- Nb₂TaSe₆H₃ (space group Cm): rVV10 theoretical band gap 1.3 eV
- Zr₃SiC (space group Pm3̄m): HSE06 hybrid DFT theoretical band gap 0.0 eV
- InMgZr₂ (space group I4/mmm): r2SCAN meta-GGA theoretical band gap 0.0 eV
- GaB₂Sb₃ (space group Imm2): MS-PBEl theoretical band gap 0.2 eV
- CoRuSc₄ (space group I422): PBEsol+DMFT theoretical band gap 0.0 eV
- CdCaBr₂ (space group R3̄m): HISS theoretical band gap 2.1 eV
- V₂HfSrO₈ (space group C2/m), -1.5% uniaxial strain parallel to [001]: HSE06 hybrid DFT theoretical band gap 4.6 eV
- c-BN: PBEsol+D4 theoretical band gap 4.3 eV [measured: band gap 6.4 eV (zincblende, 300 K)]
- Ca2LaNbO6 (space group R3), -1% biaxial strain in the (0001) plane: HSE06 hybrid DFT theoretical band gap 5.3 eV
- CuNiLaCa (space group Amm2), -4.5% uniaxial strain parallel to [001]: HSEsol theoretical band gap 0.0 eV
- YOBr (space group P4/nmm): DFT (PBEsol) theoretical band gap 4.4 eV
- roquesite (InCuS₂): r2SCAN meta-GGA theoretical band gap 0.4 eV [measured: band gap 1.54 eV (direct)]
- TlKS₂ (space group P6̄m2), fixed RbTlS₂ cell: DFT (PBEsol) theoretical band gap 1.2 eV
- monoclinic Ga₂O₃, +3% (010) biaxial strain, out-of-plane dimension fixed: DFT (PBEsol) theoretical band gap 1.7 eV [measured: unstrained Ga2O3 (C2/m): band gap 4.9 eV (direct)]
- rock-salt TiN, +2.4% (111) biaxial strain, out-of-plane dimension fixed: r2SCAN-L theoretical band gap 0.0 eV [measured: unstrained TiN (rock-salt (B1), Fm-3m): band gap 0 eV (a metal, no gap)]
- Hg₆MgSe₅Te₂ (space group R3m), -2.4% (0001) biaxial strain, out-of-plane dimension fixed: HSE06 hybrid DFT theoretical band gap 0.0 eV
- Zn₂Pb₄S₃Se₃ (space group P3m1): DFT-LDA theoretical band gap 0.5 eV
- Pb3GeS4 (space group Amm2): r2SCAN0+SOC theoretical band gap 2.0 eV
- Pd₅Co (space group P6̄2m), biaxially strained by +0.75% in the (101̄0) plane: MS-B86bl theoretical band gap 0.0 eV
- BiTiLaO₆ (space group P312), fixed LaZrBiO₆ cell: SCAN theoretical band gap 1.6 eV
- rhombohedral TiBaO₃, biaxially strained by -0.8% in the (112̄0) plane: TPSS theoretical band gap 1.9 eV [measured: unstrained TiBaO3 (tetragonal, P4mm): band gap 3.2 eV (approximate)]
- BaF₂ (space group P6̄2m): SCAN0 theoretical band gap 9.6 eV [measured: BaF2 (fluorite, Fm-3m): band gap 10.59 eV (low temperature)]
- SeOF₂ (space group P2₁/m): HSE06+D3 theoretical band gap 5.8 eV
- CdRhNiPb (space group F-43m): rMS-RPBEl theoretical band gap 0.0 eV
- Y2LuAlO (space group P4/mmm): r2SCAN meta-GGA theoretical band gap 0.0 eV
- NbGaO₄ (space group I4̄), +2% uniaxial deformation along [110], cell otherwise fixed: DD-RSH-CAM theoretical band gap 9.4 eV
- TaBiCaBaO₆ (space group R3): r2SCAN+D3(BJ) theoretical band gap 3.3 eV
- γ′-GaSe (space group R-3m), -3% biaxial strain in the (0001) plane: HSEsol theoretical band gap 2.3 eV [measured: unstrained GaSe (layered): band gap 2.05 eV]
- CsCl-type PdLi, biaxially strained by +2% in the (111) plane: DFT (PBEsol) theoretical band gap 0.0 eV
- Zr₂N (space group P3̄m1): HSEsol theoretical band gap 0.0 eV
- pyrite-type GeN₂ (space group Pa3̄), at a pressure of 10 GPa: AM05 theoretical band gap 2.9 eV
- MnCd₂ICl₅ (space group Cm): HSE06 hybrid DFT theoretical band gap 3.8 eV